{"compound": "PaCoPb", "space_group": "F-43m", "system": "temperature: 900, bands: hse06, carriers: holes, doping: 19", "method": "AMSET without the carriers' screening of phonons (r2SCAN's bands fitted to HSE06's, with spin-orbit coupling)", "S (AMSET, p = 10¹⁹ cm⁻³, T = 900 K) [μV K⁻¹]": 378, "AMSET power factor S²σ at optimal hole doping at 900 K [μW/(cm K²)]": 55.3, "AMSET best-axis power factor S²σ at optimal hole doping at 900 K [μW/(cm K²)]": 55.3, "thermoelectric power factor (PF) anisotropy ratio, best/worst axis, with hole doping optimized for the best axis (AMSET, T = 900 K)": 1.0, "figure of merit zT at 900 K and optimal hole doping, using an assumed value of κ_l": 1.90}